First-principles data

H2SeO4 [No. 19], +1% axial strain in the [010] direction; DFT-LDA; mean electron mass 0.61 electron masses
CdPbSSe [No. 160]; AM05; mean electron mass 0.21 electron masses
YNbO4 (yttrium niobium oxide) [No. 115]; revTPSS (remark: doubtful); mean electron mass 0.59 electron masses
InGa7S8 [P3m1]; PBE+D3(BJ); mean electron mass 0.19 electron masses
MgZn5O6 [R3], +2% biaxial strain in the (0001) plane, other dimensions held; GGA-PBEsol; mean electron mass 0.17 electron masses
GeSi5N8 [No. 6]; GGA-PBEsol; mean electron mass 0.47 electron masses
ScCdInO4 (scandium cadmium indium oxide) [No. 74], +1.5% axial strain in the [100] direction; r²SCAN; mean electron mass 0.28 electron masses
CuAlAsCl [No. 160], +1.2% (0001) biaxial strain; vdW-DF-cx; mean electron mass 0.19 electron masses
Al2PCl2Br [No. 10]; PBE+D3(BJ); mean electron mass 0.56 electron masses
Y2TaNO8 [No. 8]; r²SCAN; mean electron mass 1.73 electron masses
HfTi3O8 (hafnium titanium oxide) [No. 6]; GGA-PBEsol; mean electron mass 1.68 electron masses
Al4SbAs3 [P-43m], -3% uniaxial strain along [001]; GGA-PBE; mean electron mass 0.14 electron masses
Ga3Al3P2As4 [No. 156]; GGA-PBEsol (remark: doubtful); mean electron mass 0.10 electron masses
AlB5N4P2 [No. 8]; DFT-LDA; mean electron mass 0.96 electron masses
CSi3O8 [No. 5]; LDA+U; mean electron mass 0.62 electron masses
Mg2HfZrO6 (magnesium hafnium zirconium oxide) [No. 87]; GGA-PBE; mean electron mass 0.33 electron masses
GaSc5N6 (gallium scandium nitride) [No. 38], -1% (001) biaxial strain; GGA-PBEsol; mean electron mass 0.46 electron masses
AlB6N7 [No. 42], external pressure of 1 GPa; DFT-LDA; mean electron mass 0.51 electron masses
cotunnite (PbCl2) [Pnma], +0.75% biaxial strain in the (010) plane; r²SCAN (remark: doubtful: the result may have an error that comes from the set-up or the analysis); mean electron mass 1.00 electron masses
GaAl3P3As [No. 8], +1% (001) biaxial strain; GGA-PBEsol; mean electron mass 0.37 electron masses
Cs6ZnSnSe6 [Cm], on the lattice of Cs6ZnSnS6; GGA-PBEsol; mean electron mass 0.41 electron masses
GaInBN3 [No. 156]; GGA-PBE; mean electron mass 0.16 electron masses
Ge2In2O5 [No. 164]; DFT-LDA (remark: doubtful: the gap is so narrow that the bands may be inverted); mean electron mass 0.15 electron masses
InPS4 [No. 82], external pressure of 1 GPa; GGA-PBE; mean electron mass 0.39 electron masses